Simulation summary

PBEsol run on lithium iridium oxide Li4IrO4 (I4/m) (remark: not the ground state) finished: lowest optical phonon at the zone centre (negative if imaginary) = 176.8 cm⁻¹
PBEsol run on barium molybdenum sulfide BaMoS3 (Pm-3m) finished: bulk modulus = 98 GPa
sX-LDA run on Ga2In2P3As (I-4m2) finished: calculated band gap = 0.80 eV
rMGGAC run on Rb2CdGeO4 (I-4) (remark: doubtful) finished: hole mass (harmonic mean over directions) = 4.111 m_e
PBEsol run on Cr4Ge2CN (P-3m1), ferromagnetic (11-20) sheets with alternating magnetization finished: net magnetic moment = 0.00 μB per atom
PBEsol run on Mn2FeGa (P4/mmm) finished: calculated band gap = 0.00 eV
LDA run on Ti-Mn-Co-Ga compound TiMnCoGa (F-43m) finished: lowest optical phonon at the zone centre (negative if imaginary) = 229.6 cm⁻¹
r2SCAN run on MnGe4Se5 (Immm) finished: volume = 21.8 Å³ per atom
r2SCAN0 run on CH7Ga3O (P-1) finished: calculated smallest direct gap = 4.698 eV
SevenNet-0 (machine-learned potential) run on TiPtNiCd (I-4m2) (remark: doubtful: it relaxed to a cell whose proportions differ from the given one's by over 8%) finished: volume = 15.6 Å³ per atom
PBEsol run on Lu3RuGa2Zn3 (P-62m) (remark: without LO-TO splitting) finished: highest zone-center phonon frequency = 201 cm⁻¹
r2SCAN run on Ru-Co compound RuCo5 (Cmmm) finished: net magnetic moment = 1.82 μB per atom
HSE06 run on iridium cobalt palladium silicide Ir2CoPdSi2 (P3m1), -3% (0001) biaxial strain, out-of-plane dimension fixed (remark: doubtful) finished: energy relative to the unstrained cell = 45.30 meV/atom, mean in-plane stress, positive in tension = -19.37 GPa
SevenNet-0 (machine-learned potential) run on WTaSi4C6 (P3m1) finished: shear modulus (Hill average) = 80.60 GPa, Young's modulus (Hill average) = 214.2 GPa, elastic constant C11 = 311.2 GPa, elastic constant C12 = 133.3 GPa, elastic constant C13 = 153.4 GPa, elastic constant C33 = 392.7 GPa
HSE06 run on AsSO (I4/mmm) (remark: doubtful: it includes the strain energy of another functional's geometry) finished: formation energy = -0.25 eV per atom
vdW-DF-cx run on bismuth tin phosphide Bi2Sn3P6 (R3m) finished: density of states within about 0.4 eV of the Fermi level = 0.269 states/eV per atom